First-principles data

In [I4/mmm], (101) surface, 13.8 Å film by GGA-PBE -> calculated bandgap 0.0 eV [expt.: bulk In (I4/mmm): band gap 0 eV (a metal, no gap)]
hexagonal HfZr [P-6m2, #187], (11-20)-oriented surface, 6.3 Å film by PW91 -> workfunction 3.1 eV
ZnCd3Se2STe [Pm] by GLLB-SC (remark: doubtful) -> hole eff. mass (directional harmonic avg.) 0.552 m₀
rhombohedral BiInAsSb [R3m, #160], (11-20)-oriented surface, 8.2 Å film by GGA-PBEsol -> surface formation energy 0.4 J/m2
hexagonal Ti5Ga4 [P6_3/mcm, #193], lead replacing gallium (Pb_Ga) (9-fold site), 1 in 16 by r2SCAN+rVV10 -> substitutional energy 0.7 eV
monoclinic GaAlAs2 [Cm, #8], (010)-oriented surface, 8.0 Å film by GGA-PBEsol -> EA 4.2 eV
rhombohedral AlIn3O6 [R3, #146] by DFT-LDA -> low-frequency dielectric constant 12
Cs2SeBr6 [Fm-3m], Sr substituting for Cs, 1 in 8 by r²SCAN (remark: doubtful) -> calculated largest energy gap near the Fermi level 1.722 eV
trigonal In2GaAlP4 [P3m1, #156], (11-20)-oriented surface, 4.0 Å film by GGA-PBEsol -> EA 3.6 eV
trigonal SnZrS4 [P3m1, #156], arsenic replacing sulfur (As_S) (site 7 of 8), 12.5% As by vdW-DF-C09 -> calculated occupied-unoccupied gap 0.000 eV
Na3YCl6 [R-3] by r²SCAN -> calculated bandgap 6.0 eV
rhombohedral Hf3S5Se [R3, #146], ultrathin sheet, 3 layers by PBE+D3(BJ) -> EA 5.2 eV